Simulation summary

Compound	Space group	Method	Result
epsilon-Ag3Sn	Pmmn	r2SCAN	colour CIELAB (b*) -3
Fe$_2$AlSi	P4/mmm, no. 123	r2SCAN	colour CIELAB (a*) -3
CoGaAl2	Cmcm	r2SCAN	colour CIELAB (a*) 0.00; colour CIELAB (b*) -4; colour CIELAB (C*) 4
HoPdIn	P-62m, no. 189	r2SCAN	colour CIELAB (C*) 3
Ta$_{10}$Nb	C2/m, no. 12	r2SCAN	colour CIELAB (b*) -4
CePuPBr$_2$	P3m1, no. 156	r2SCAN+rVV10	colour CIELAB (L*) 50; colour CIELAB (a*) 1; colour CIELAB (b*) -7; colour CIELAB (C*) 7
Ir2 Si2 Tb1	I4/mmm	r2SCAN	colour CIELAB (C*) 5